Calculated properties

## In2HfN2 (P-3m1)
r²SCAN results
volume: 17.3 Å³ per atom

## Ruddlesden-Popper distrontium titanate
r²SCAN results
shear modulus: 82 GPa
Young's modulus: 207 GPa

## InZr4N3 (P63/mmc)
r²SCAN results
shear modulus: 113 GPa
Young's modulus: 281 GPa

## AlN (aluminium nitride) (Pbam)
r²SCAN results
bulk modulus: 203 GPa
lab value: AlN (wurtzite, P63mc): bulk modulus 210 GPa (derived from measured elastic constants)

## NiGe2O6 (P42/mnm)
HSEsol results
theoretical band gap: 1.75 eV

## Mn2Co2GeSi (P21/m)
r²SCAN results
theoretical band gap: 0.00 eV

## LuP2O2N3 (P21/c)
HSEsol results
net moment: 0.00 μB per atom

## PtS2 (R-3m)
the study of doping limits (r2SCAN+rVV10, against HSE06's band edges) results
p-type doping limit above the valence-band top: -0.67 eV
n-type doping limit below the conduction-band bottom: -0.68 eV